Simulation summary

CdZnBe2O4 (No. 6) by LDA -> energy of mixing from BeZnO2 and BeCdO2 in the Pmn21 structure 39.52 meV/atom